Computed values

formula  case  theory  remark  result
EtI adsorbed on α-cristobalite SiO2(101) with 2.4 OSiMe3 and 2.4 OH per nm²  not dissociated, surface concentration 0.61E14 cm-2  RPBE-D3//r²SCAN+rVV10  not checked against measurements; one of several forms of this termination  adsorption energy, defined as E(adsorbate/surface) − E(surface) − E(free adsorbate) -0.46 eV
low-density a-InGaZnO4 model with ρ = 5.24 g·cm⁻³  O atom (neighbours Zn at 1.92 Å (which has 4 O), Zn at 2.00 Å (4 O), In at 2.21 Å (5 O), In at 2.23 Å (6 O)), undefected host, quenched structure no. 5  HSE06 ΔSCF on r²SCAN geometries  not checked against measurements; a learned potential made the glass  O 1s chemical shift in binding energy, referenced to the average of all O sites in the defect-free film -0.43 eV
a free-standing (001) film of 4 cation layers cut from polar orthorhombic (Pca21) HfO2  polar axis c, 1×2 cell, with 1 × (O²⁻ added on the positive face and O²⁻ taken off on the negative face) per 52 Å² cell, faces named by its polarization as cut  r²SCAN+rVV10  not checked against measurements; the film left that phase as it relaxed, and what it became depends on the search  avg. O bond length (O CN = 2, negative polar face) 1.97 Å; avg. O Bader charge (bound to 2 cations, negative polar face) -1.23 e; avg. O bond length (O CN = 3, negative polar face) 2.09 Å; avg. O Bader charge (bound to 3 cations, negative polar face) -1.31 e; avg. O bond length (O CN = 4, negative polar face) 2.22 Å; avg. O Bader charge (bound to 4 cations, negative polar face) -1.38 e